First-principles data

In experiments on Ni2Si (Pnma), the work function is 4.94 eV. a (100)-oriented orthorhombic Ni2Si surface (no spin) was studied in r²SCAN, where its work function equals 4.8 eV.
Within r²SCAN, a (0001) slab of Fe3Sn2S2 (iron tin sulfide) (R-3m, No. 166) is found to have a work function of 4.5 eV.
a (102)-oriented Mn2GeSi surface (P21, No. 4) was studied in r²SCAN, where its work function equals 4.4 eV.
a (110)-oriented intermetallic ZnGaAl2 surface (P4/mmm, No. 123) was studied in r2SCAN+rVV10, where its work function equals 4.1 eV.
Within r²SCAN, a (10-14) slab of NaSn4As3 (sodium tin arsenide) (R-3m, No. 166) is found to have a work function of 4.4 eV.
The (103) surface of ThPa2Te2 (I4/mmm) was studied in r2SCAN+rVV10, where its work function equals 3.8 eV.
Within r2SCAN+rVV10, a (210)-oriented C15 Laves phase V2Ta surface is found to have a work function of 3.9 eV.
a (20-21)-oriented intermetallic MnCo3 surface (P63/mmc, No. 194) was studied in r²SCAN, where its work function equals 4.5 eV.
The (041) surface of GdFeNi2Cu2 (Cmmm) was studied in r²SCAN, where its work function equals 3.9 eV.
The (131) surface of CaHf3S6 (C2/m) was studied in r2SCAN+rVV10, where its work function equals 3.9 eV.
The (20-3) surface of BaLaN4 (C2) was studied in r²SCAN, where its work function equals 2.2 eV.
Within r²SCAN, a (001) slab of Ba2AuO4 (barium gold oxide) (I4/mmm, No. 139) is found to have a work function of 3.0 eV.
The (114) surface of TiAl3 (I4/mmm) was studied in r²SCAN, where its work function equals 4.3 eV.
In experiments on HfSi2 (Cmcm), the work function is 4.51 eV (298 K). Within r²SCAN, a (311) slab of HfSi2 (hafnium silicide) (Fddd, No. 70) is found to have a work function of 4.1 eV.
a (01-12)-oriented MoTi2C2N surface (P-3m1, No. 164) was studied in r²SCAN, where its work function equals 3.6 eV.
A (20-21) slab of ScB3 (scandium boride) (P6/mmm, No. 191) was studied in r²SCAN, where its work function equals 2.7 eV.